DFT results

Zr2SnS2Se4 in P3m1 by HSE03 => calculated band gap 0.79 eV
K2Cd in P6/mmm, at the lattice parameters of K2Ag by r2SCAN (remark: doubtful) => density of states within about 0.2 eV of the Fermi level 0.771 states/eV per atom, mean Fermi velocity 4.904 10⁵ m/s
Na3Sr3Sb2Bi in P-62m by PBEsol => lowest optical phonon at the zone centre (negative if imaginary) 64.05 cm⁻¹
BaTa4C6 in P4/mmm, +2% uniaxial strain along [110], other dimensions held by LDA => density of states within about 0.4 eV of the Fermi level 0.536 states/eV per atom
Al2NP in Pmn21 by PBEsol => volume 14.6 Å³/atom
WMoRuNi in Pmm2 by SevenNet-l3i5 (machine-learned potential) => volume 14.3 Å³/atom
Li2SnGeS4 in Cm by PET-OMat-S (machine-learned potential) => volume 22.0 Å³/atom
Y3Sc3AsSe5 in Cm, at the lattice parameters of Y3Sc3AsS5 by v2-sregTM => density of states within about 0.4 eV of the Fermi level 0.436 states/eV per atom
AlGaTe2 in Cm, biaxially strained by +3% in the (001) plane by LDA => hole mass (harmonic mean over directions) 0.179 m_e
Na2AuCoO4 in Pm, biaxially strained by -1% in the (100) plane by HSE06 => largest spin moment on one atom 1.784 μB
Ni2Cu3 in Immm, biaxially strained by +2% in the (100) plane by HSE06 => density of states within about 0.2 eV of the Fermi level 0.313 states/eV per atom, spin polarisation near the Fermi level -20.31 %, largest spin moment on one atom 0.917 μB
IrSi4O10 in P4/ncc by r2SCAN+D3(BJ) => hole mass (harmonic mean over directions) 3.463 m_e
CaHfN2 in P4/nmm by AM05 => calculated band gap 1.67 eV
CrAl in I41/amd by r2SCAN (remark: doubtful) => volume 16.4 Å³/atom
BaHfS3 in R-3 by r2SCAN => median energy of the optical transitions 6.019 eV
Fe6BGe2 in P-62m by HSE06 => net moment 1.79 μB/atom